According to rev-vdW-DF2//r2SCAN+rVV10, the removal of one surface atom as InBr3(g) on initially bare InP(110), after adsorbing 16.3 Br per nm² (1.47 nm² cell) (remark: not checked against measurements; a lower structure may exist; a rebuilt layer, which a real surface needn't reach; an upper bound) has an E_removal (easiest site found, any ligands from the surface) of 1.04 eV. According to DFT (r2SCAN), an O atom (bonded to 1 In, 1 Ga and 2 Zn; 3.10 Å from the defect) at an O vacancy holding one H (charge +1; as H on metal; the missing O was bonded to 1 Ga and 3 Zn; nearest metals Ga at 1.7 Å, Zn at 2.0 Å, Zn at 2.1 Å, Zn at 2.6 Å and Zn at 3.4 Å) in amorphous 1:3:6 indium-gallium-zinc oxide (remark: such values missed their lab check; a learned potential made the glass) has a nuclear quadrupole coupling constant C_Q of ¹⁷O of 3.52 MHz and a quadrupole asymmetry parameter η of 0.71. At the hybrid DFT (HSE06) level, O vacancy with added H near the amorphous La₂O₃/amorphous SiO₂ interface (a-La₂O₃ side of interface 1, d = 0.5 Å) (remark: one site in one model; includes a wider rearrangement of the stack; this method missed its lab check) shows a thermodynamic charge-state transition energy (+1/-1) measured from the valence band top of amorphous La₂O₃ of 3.66 eV. At the HSE06-D3(BJ)//r2SCAN+rVV10 level, the ligand transfer F* + Ga(CH3)3 → CH3* + GaF(CH3)2, which hands CH3 to a top Hf atom (originally bonded to 6 F) on amorphous HfF4 (1.39 nm² cell) (remark: not checked against measurements; one site of one small amorphous model) shows an energy of the most stable bound state found, relative to the separated reactants of -0.99 eV and a ΔE (most strongly bound state found → separated products) of 1.90 eV. At the r2SCAN+rVV10//rev-vdW-DF2 level, SiH₃ adsorbed on the Cl-precovered (8.1 nm⁻²), Si-terminated (112) surface of tetragonal MoSi₂ (surface cell area 1.24 nm²) (remark: the same calculation in rev-vdW-DF2 missed its lab check on clean surfaces; the surface itself rearranges; the layer rearranges into a higher form than its reference, and a lower one may exist; the layer has a lower arrangement that the search missed; may include a further rebuilding of the surface) shows an E_f (vs. SiH₄(g), H₂(g)) of 0.25 eV and an E_ads − E_ads(clean surface), positive if weaker of 1.10 eV. According to transition-state theory on r2SCAN+rVV10, the reaction Si-O + HBr → Si-Br + H-O of one molecule with one Si-O bond in organosilicate glass (SiCOH) with one methyl group to three Si (modelled as Si30C10O55H30) (at one 1.63 Å bond picked as typical, with the attacked Si bonded to 3 O and 1 C, and the leaving O to 2 Si at an angle of 144° to the bond) (remark: not checked against measurements; the glass is a bond-switching model; may be several orders of magnitude too high; the attacked bond doesn't fully break; a higher saddle may lie on the way; no tunnelling or back reaction) has a lg k at 25 °C (rate constant k in s⁻¹, reactant molecule already beside the bond) of -14.3 and a log₁₀ of the pseudo-first-order rate constant per bond in s⁻¹, in equilibrium with gas at 1 bar and 25 °C of -22.4. At the rev-vdW-DF2 level, gaseous Hf2(acac)2(OiPr)6 (from the crystal with space group P-1, 1 formula unit per primitive cell, hypothetical packing copied from the Zr analogue) shows a dipole moment μ of 0.00 D, a lowest harmonic wavenumber of 15 cm-1, an average hafnium–oxygen bond length of 2.083 angstrom and a ⟨d(Hf–Hf)⟩ for bridged pairs of 3.441 angstrom. According to PBE0-D3(BJ)/SMD//B3LYP-D4, Si–Ge oxidation by HOCl(aq) in SiGe modeled as the SiH₂(GeH₃)-GeH₃ cluster (microsolvated by 3 additional waters, 1 mol/L etchant, concerted oxidation) (remark: this method missed its lab check; only the oxidant's O transfer was searched, and its Cl transfer may be much faster; ωB97M-V's barriers for Ge and SiGe are far above those from measured etch rates) has a largest free energy barrier at 25 °C measured from the reactants or any preceding minimum of 89.1 kJ/mol and a base-10 logarithm of the per-bond Eyring rate in s⁻¹ at 25 °C and an etchant concentration of 1 mol L⁻¹ of -2.8. At the HISS level, a vacant O site near the amorphous Al₂O₃/monolayer MoS₂ interface (4.8 Å deep in the a-Al₂O₃ layer measured from interface 2, bonded to 3 Al) (remark: one site in one model; one charge is only metastable; a lower structure may be missing; the same calculation in HSE06 missed its lab check) shows a (+2/+1) charge transition level above the VBM of monolayer MoS₂ of 3.32 eV. At the HISS level, Hf on In's site next to interstitial F in InGaZnO4 (space group P2/m) (with its cations ordered, on the In site with 6 O neighbours at a mean 2.19 Å, net spin 1 μB at charge +1 and 0 μB at charge 0, in a metastable form at charge 0) (remark: such values missed their lab check) shows an E_em^vert (e⁻ capture, initial q = +1) of 0.35 eV, a vertical photoionization energy for electron emission from charge state 0 of 3.81 eV, a vertical luminescence energy for valence-band hole capture, initial defect charge 0 of 0.23 eV and a vertical photoionisation energy for hole release from charge state +1 of 3.69 eV. At the r2SCAN with a full core hole level, an O atom (neighbours Ga at 1.81 Å (which has 4 O), Ga at 1.83 Å (4 O), Ga at 2.23 Å (5 O)) in a-Ga-Zn-O (cation ratio Ga:Zn = 5:1) (no defects, quench #6, broadening = 1 eV, energy calibrated to expt. ZnO peak) (remark: not checked against measurements; a learned potential made the glass) shows an O K-edge absorption cross section at the 1st of 3 peaks of 1.02 Mb, an O K-edge XANES peak height (absolute cross section, 2nd of 3 peaks) of 0.94 Mb and an O K-edge XANES peak cross-section (peak 3 of 3) of 0.72 Mb. At the RPBE//r2SCAN+rVV10 level, the reaction Ge-H* + SiH3(NiPr2) → Ge-SiH3* + HNiPr2 (ligand exchange on a hydrogen-ended surface) on H-terminated Ge(100)-(2×1) with one H per dimer atom (1.28 nm² surface cell) (remark: not checked against measurements) shows an E_a, largest rise from a local minimum to a saddle point of 0.74 eV and a ΔE‡_rev, largest rise from a minimum to a saddle of 0.75 eV. According to DFT (r2SCAN), an O atom (bonded to 1 Ga and 2 Zn; 3.15 Å from the defect) at an O vacancy (charge 0; the missing O was bonded to 2 Ga and 1 Zn; nearest metals Zn at 1.4 Å, Ga at 1.7 Å, Ga at 3.0 Å, Ga at 3.1 Å and Ga at 3.4 Å) in a-Ga-Zn-O (cation ratio Ga:Zn = 1:1) (remark: not checked against measurements; a learned potential made the glass; with the core hole its sign may differ) has an initial-state O 1s core-level binding energy shift relative to the O average in the defect-free film of -0.76 eV and an initial-state O 1s core-level binding energy shift relative to the same atom in the defect-free structure of -0.11 eV. At the RPBE//r2SCAN+rVV10 level, the reaction Zn (adatom) + Ga (top layer) → Zn (top layer) + Ga (adatom) (incorporation of an adatom) on unpassivated clean GaSb(110) surface (1.58 nm² surface cell) (remark: not checked against measurements; includes a rearrangement of the surface) shows an E_incorp (negative if energetically favourable) of -0.17 eV. At the HSE06-D3(BJ)//r2SCAN+rVV10 level, the reaction OH* + H2O2 → OOH* + H2O (surface group's replacement) on hydroxylated rutile SnO2(110), with 4.7 terminal OH and 4.7 bridging OH per nm² (1.29 nm² cell) (remark: not checked against measurements; sensitive to the slab's thickness) shows an adsorption energy before reaction (negative if bound) of -0.61 eV, an E_rxn (separated products vs. separated reactants) of 0.20 eV, an energy of the separated products relative to the separated reactants, at the best site found of -0.19 eV, an E(adsorbed products) − E(separated reactants), before desorption of -0.49 eV and an E_des of the gaseous product of 0.69 eV. At the r2SCAN-D4/SMD//B3LYP-D4 with no outer waters and a literature proton hydration energy level, the aqueous equilibrium [Ce(C4H5O6)(H2O)6]³⁺ ⇌ [Ce(C4H4O6)(H2O)6]²⁺ + H⁺ (ligand, in any protonation state: L-tartrate) (remark: the same calculation in ωB97M-V/SMD missed its lab check; the method's mean absolute error on like measurements is 4.0 log units) shows a pKa (25 °C) of -4.9.